We ran r2SCAN on the (010) surface of titanium zinc nitride Ti2ZnN (Cmcm) and found that its surface energy per unit area is 1.76 J/m^2.

When a neutral Te vacancy in K2Cu2SnTe4 (Fmm2) (Te-rich) is calculated with HSE06, the formation energy E_f is 1.17 eV.

When the gallium aluminum antimonide GaAlSb2 (R3m) is calculated with r2SCAN+rVV10, the volume is 28.9 Å3/atom.

When CdSrSi2P4 (I-4) is calculated with r2SCAN, the E_form is -0.47 eV per atom.

We ran r2SCAN on dilute-limit Si incorporation in aluminum silicide Al31Si (Pm-3m) and found that its enthalpy of solution of the dopant is 0.60 eV, its dopant ΔH_sol at saturation is 0.60 eV, its dopant relaxation volume is -2.4 Å³ and its binding energy of the impurity-vacancy pair is 0.09 eV.

When the calcium tin fluoride CaSnF6 (R-3) is calculated with r2SCAN, the volume is 17.1 Å3/atom.

We ran r2SCAN+rVV10 on Ag4TeS5 (P-1) and found that its net magnetization is 0.00 μB per atom.

We ran r2SCAN on LaCa2GeN (P4/mmm) and found that its volume is 23.1 Å3/atom.

We ran r2SCAN on the (01-18) NbZr3C2N2 surface (R-3m) (remark: on (01−18), N next to Nb, H to N and Nb) and found that its E_a(NH3* dissociation, r2SCAN) is 0.76 eV and its E_TS for NH3 dissociation in r2SCAN is -0.259 eV.

When BiCeSrBaO6 (P-1) is calculated with r2SCAN+rVV10, the bulk modulus B is 121 GPa.

We ran HSE06 on Ba3SrO4 (Pm-3m) and found that its computed band-gap energy is 3.45 eV.

When the (10-1) surface of scandium copper oxide Sc6Cu2O (P21/c) is calculated with r2SCAN, the work function φ is 2.72 eV.

When Bi2Ti4O11 (C2/m) is calculated with r2SCAN+rVV10, the ρ_calc is 6.36 g cm⁻³, the energy relative to the most stable decomposition products is 0 meV per atom and the cohesion energy is 6.11 eV per atom. When Bi2Ti4O11 (C2/c) is measured, the density is 6.1 g/cm³ (single crystal, pycnometric).

We ran HSEsol on the barium tungsten oxide BaW2O6 (C2/m) and found that its net magnetization is 0.00 μB per atom.

We ran r2SCAN+rVV10 on the barium bismuth oxide Ba5Bi5O13 (C2) and found that its net magnetization is 0.00 μB per atom.

We ran r2SCAN on Ta2Mn3Ru intermetallic (P63/mmc) and found that its volume is 14.3 Å3/atom.

When the (30-31) surface of CaNi3Al2 intermetallic (P6/mmm) (without spin polarization) is calculated with r2SCAN+rVV10, the work function φ is 3.87 eV.

When Sc2SiTe (R-3m) is calculated with r2SCAN, the ρ_calc is 4.40 g cm⁻³, the energy relative to the most stable decomposition products is 45 meV per atom, the cohesion energy is 4.82 eV per atom and the Fermi-level density of states is 0.15 per eV per atom.

When the magnesium interstitial in lanthanum aluminum oxide La3Al5O12 (Ia-3d) is calculated with the study of a defect (r2SCAN, against HSE06's band edges, with one trapped carrier's self-interaction removed), the E_form (mid-gap Fermi level, growth conditions favoring the defect) is 0.42 eV and the interstitial E_f at E_F = E_g/2 (elemental chemical potential) is -0.55 eV.

We ran a search for surface states (r2SCAN) on AgAsO3 (R-3) (remark: may differ on a face or cut of like energy) and found that its computed in-gap extent of unoccupied surface states below the bulk CBM is 0.00 eV, its computed extent of occupied surface states into the band gap is 0.00 eV and its computed total in-gap energy width of surface states is 0.00 eV.

When the (10-1) surface of calcium thulium selenide CaTm2Se4 (P2/m) is calculated with r2SCAN, the surface energy per unit area is 0.53 J/m^2.

When Bi2InO6 (P321) is calculated with r2SCAN, the E_form is -1.18 eV per atom.

When SrAg2GeS4 (I222) is calculated with HSE06, the computed direct gap E_g^dir is 1.60 eV.

We ran r2SCAN on the (100) surface of yttrium rhodium arsenide Y4Rh7As6 (Im-3m) and found that its surface energy per unit area is 1.59 J/m^2.

When the indium sulfide InS (Pnnm) is calculated with r2SCAN, the ρ_calc is 4.90 g cm⁻³, the energy relative to the most stable decomposition products is -37 meV per atom and the cohesion energy is 3.37 eV per atom. In experiments on it, the density is 5.2 g/cm³ (orthorhombic, 298 K).

When the magnesium cadmium sulfide MgCd3S4 (P-43m) is calculated with r2SCAN+rVV10, the volume is 24.3 Å3/atom.

When the (100) surface of UFeZn2 (P21/m) is calculated with r2SCAN, the surface energy per unit area is 1.67 J/m^2.

We ran HSE06 on PbZrO4 (P2/c) and found that its computed band-gap energy is 3.31 eV.

When the hydrogen interstitial in platinum telluride Pt5Te4 (P21/c) is calculated with r2SCAN, the interstitial hydrogen binding energy is -0.19 eV, the excess volume of the cell with one added H atom over the pristine cell is 5.2 Å³ and the difference in total cell magnetic moment (with minus without one interstitial H atom) is 0.00 Bohr magnetons.

We ran r2SCAN on the (10-12) surface of thorium indium carbide Th3InC2 (P63/mmc) and found that its surface energy per unit area is 1.09 J/m^2.

We ran r2SCAN on Zr6Sb2N (Amm2) and found that its E_form is -0.71 eV per atom.

We ran HSE06, on the structure from r2SCAN on CaMo2O4 (I-4m2) and found that its electronic part of the relative permittivity (ε_el) is 6.32.